antifluorite potassium selenide (111) surface [#225], 8.6 Å film
functional: HSE06@PBE
EA: 1.1 eV

BiSbSeTe2, V_Te^0 (next to 2 Bi and 1 Sb) in a sheet, 20-atom cell
functional: r²SCAN
remark: doubtful
EA: 4.3 eV

Ga4AlP4As [R3m], (11-20) surface, 7.8 Å film
functional: GGA-PBEsol
EA: 4.3 eV

ordered AlP0.5As0.5 (11-20) surface [#160], 11.9 Å film
functional: GGA-PBE
EA: 4.4 eV

ordered GaTe0.5Se0.5, isolated sheet
functional: PBEsol+D3(BJ)
remark: doubtful
EA: 3.7 eV

BN (boron nitride) [#187], isolated sheet, 3 layers
functional: PBE0@PBE
EA: 0.5 eV
observed: BN (cubic, F-43m): electron affinity -0.3 eV

InGa2N3 (110) surface [#36], 9.9 Å film
functional: PW91
EA: 4.5 eV

ordered In0.5Ga0.5N (100) surface [#31], 10.2 Å film
functional: GGA-PBEsol
EA: 4.8 eV

ordered GeSb2Se0.5Te3.5 [#8], isolated sheet, 1 layer
functional: r²SCAN+rVV10
remark: doubtful
EA: 4.2 eV

CaCl2-type calcium bromide (001) surface, 10.8 Å film
functional: GGA-PBEsol
EA: 2.1 eV

MgCdZn2S4 [R3m], (11-20) surface, 3.9 Å film
functional: vdW-DF-cx
EA: 3.0 eV

rock-salt magnesium sulfide (001) surface [#225], 15.5 Å film
functional: GGA-PBE
EA: 2.6 eV